Q: What does HSE06 give for a palladium atom occupying a gold lattice site (Pd_Au) in triclinic Cu13Au2 (P-1) (1 in every 4 substituted)?
A: The N(E) within ~0.4 eV of EF is 0.234 states/eV per atom.

Q: What does LDA give for a neutral scandium vacancy (V_Sc) in tetragonal ZnPt2Sc (P4/mmm) (cell size N_atoms = 32)?
A: The N(E) within ~0.4 eV of EF is 0.314 states/eV per atom.

Task: estimate the PBEsol result for neutral gallium on the iridium site (Ga_Ir) in orthorhombic Al2GaCuIr2Ti3 (Amm2) (27-atom supercell, referenced to the pure elements).
Answer: defect formation enthalpy ΔHf 1.4 eV

Task: estimate the LDA result for a (110) slab of tetragonal Rh3NbTi2 (P4/mmm) (8.2 Å thin film).
Answer: N(E) within ~0.2 eV of EF 0.912 states/eV per atom